Calculated properties

Ru4GeSi3 (space group P4/mmm) by PBEsol → bulk modulus B 264 GPa